Simulation summary

[HSE06 hybrid DFT] Tl₂SeBr₄Cl₂ in I4/mmm: calculated band gap = 2.4 eV
[r2SCAN meta-GGA] Na₂CdGeF₈ in Cmmm: calculated band gap = 5.0 eV
[r2SCAN meta-GGA] Cs₂WO₄ in C2/m: calculated band gap = 5.4 eV
[HSE06 hybrid DFT] Na₄CuPt₃O₈ in C2/m: calculated band gap = 2.7 eV
[HSE06 hybrid DFT] Ba₆Ga₃O in P2₁: calculated band gap = 0.0 eV
[HSE06 hybrid DFT] Ga₂₇As₂₆N in P1: calculated band gap = 1.1 eV
[r2SCAN meta-GGA] Sc4S in R-3m: calculated band gap = 0.0 eV
[GW (G0W0@r2SCAN)] Ba₂MgSi₂O₇ in P4̄2₁m: calculated band gap = 7.5 eV; vs lab value: Ba2MgSi2O7 (phase not stated): band gap 7.44 eV (approximate, host of Eu-doped phosphor, photoluminescence excitation)
[HSE06 hybrid DFT] RbNaMo3O10 in Pnma: calculated band gap = 4.3 eV
[HSE06 hybrid DFT] YBiHgO4 in C2/m: calculated band gap = 3.1 eV
[HSE06 hybrid DFT] TlNpSbO6 in Imma: calculated band gap = 3.0 eV
[r2SCAN meta-GGA] FePd₃ in I4/mmm: calculated band gap = 0.0 eV; vs lab value: FePd3 (Pm-3m): band gap 0 eV (a metal, no gap)
[HSE06 hybrid DFT] ordered In₀.₁₂₅Ga₀.₈₇₅As in F4̄3m: calculated band gap = 1.1 eV
[r2SCAN meta-GGA] Ni₆Al₃Si in P2₁/m: calculated band gap = 0.0 eV
[HSE06 hybrid DFT] CePdH₄ in Cmcm: calculated band gap = 0.0 eV
[HSE06 hybrid DFT] Sr₃(AsO₄)₂ in R3̄m: calculated band gap = 6.2 eV
[HSE06 hybrid DFT] CaCrF₅ in C2/c: calculated band gap = 5.2 eV
[HSE06 hybrid DFT] ZnNiF₆ in R3̄: calculated band gap = 3.7 eV
[HSE06 hybrid DFT] KInBr₄ in Pnna: calculated band gap = 4.1 eV
[r2SCAN meta-GGA] Zr₂NbBi in P4/mmm: calculated band gap = 0.0 eV
[HSE06 hybrid DFT] β-Fe₂Mo₃O₁₂: calculated band gap = 3.9 eV
[r2SCAN meta-GGA] ordered Hf₀.₅Ti₀.₅Mo₂ in F4̄3m: calculated band gap = 0.0 eV
[HSE06 hybrid DFT] Sr₂(PO₄)Cl in Pbcm: calculated band gap = 6.8 eV
[HSE06 hybrid DFT] BaMnGe₂S₆ in C2/c: calculated band gap = 2.3 eV